Calculated properties

Task: estimate the vdW-DF-cx result for Y_{Cr} in A15 trichromium silicide (1 out of 24).
Answer: near-Fermi-level density of states (DOS, window half-width ≈ 0.4 eV) 0.711 states/eV per atom

Task: estimate the DFT-r2SCAN result for Hg_{Cd} (site 4 of 5) in Cd5MgS2Te4 (#1) (1 out of 10).
Answer: length of lattice vector a 4.450 Å, length of lattice vector b 7.742 Å, unit-cell parameter c 11.81 Å, average nearest-neighbor distance at the 4-coordinate dopant site 2.781 Å and volumetric strain based on volume per atom 0.159 %

Task: estimate the DFT-PBEsol result for Nb substituting for Ta (site 2 of 3) in Ta3MnGa2C2 (P3m1) (1 in 12).
Answer: near-Fermi-level density of states (DOS, window half-width ≈ 0.4 eV) 0.470 states/eV per atom, spin polarization P close to the Fermi level -4.25 %, M_tot per cell 4.473 μB and largest local spin magnetic moment μ_spin 1.103 μB

Task: estimate the PBEsol+SOC result for a neutral Ba vacancy in BaIn2O4 (Fd-3m) (28-atom cell).
Answer: M_tot per cell 1.996 μB, largest local spin magnetic moment μ_spin 0.392 μB and maximum absolute site-resolved orbital moment m_orb 0.003 μB

Q: What does HISS+SOC give for Al2Au2Zn (#59)?
A: The near-Fermi-level density of states (DOS, window half-width ≈ 0.2 eV) is 0.202 states/eV per atom.

Task: estimate the PET-OMat-S+D3(BJ) (machine-learned potential) result for Bi2S2Sb2Se3Te (#8).
Answer: V/N 27.5 Å3/atom

Task: estimate the DFT-HSE06 result for W_{Mo} (q = 0) in MoW3 (#123) (supercell size: 32 atoms, chemical potential limit: W-rich) (remark: doubtful: it includes the strain energy of another functional's geometry).
Answer: E_form 0.02 eV

Task: estimate the DFT-r2SCAN result for a (11-20)-oriented film of AgLaPb (thickness ≈ 7 Å, Mg substituted for the outermost Ag).
Answer: electron work function 3.54 eV